Calculations on Os substituting for Si in β-trisilicon tetranitride (charge -1, spin 1/2, about Cs symmetry, nucleus: Si with 4 N at 1.66 to 1.75 Å, 3.09 Å from the atom with the most spin, mean of 2 alike) with DD-PBE0 on HSE06 geometries (remark: the isotropic part lacks core polarization) yield a ²⁹Si isotropic hyperfine coupling constant of -33.6 MHz and a ²⁹Si dipolar hyperfine coupling T (A∥ = a_iso + 2T) of -1.81 MHz.

Calculations on N substituting for C paired with Cl substituting for C in 4H-carborundum (4H polytype, charge +1, spin 1/2, on the hexagonal site of C and the hexagonal site of C, about C1 symmetry, nucleus: Si with 4 C at 1.88 to 1.90 Å and 1 Si at 2.64 Å, 2.64 Å from the atom with the most spin) with HSE06 hybrid DFT (remark: the isotropic part lacks core polarization) yield a ²⁹Si isotropic hyperfine coupling constant of -21.7 MHz and a ²⁹Si dipolar hyperfine coupling T (A∥ = a_iso + 2T) of -1.48 MHz.

Calculations on W on Si's site in diamond cubic Si (Fd-3m) (charge -1, spin 1/2, about D2d symmetry, nucleus: Si with 4 Si at 2.36 Å, 6.66 Å from the atom with the most spin, mean of 8 alike) with PBEsol on HSE06 geometries (remark: the isotropic part lacks core polarization) yield a ²⁹Si isotropic hyperfine coupling constant of 1.58 MHz and a ²⁹Si dipolar hyperfine coupling T (A∥ = a_iso + 2T) of 0.04 MHz.

Calculations on interstitial Mn in zincblende SiGe (an ordered alloy, charge +1, spin 2, about C3v symmetry, nucleus: Si with 4 Ge at 2.39 to 2.46 Å and 1 Mn at 2.52 Å, 2.52 Å from the atom with the most spin, mean of 3 alike) with HSE06 hybrid DFT (remark: the isotropic part lacks core polarization) yield a ²⁹Si isotropic hyperfine coupling constant of 5.57 MHz and a ²⁹Si dipolar hyperfine coupling T (A∥ = a_iso + 2T) of 0.90 MHz.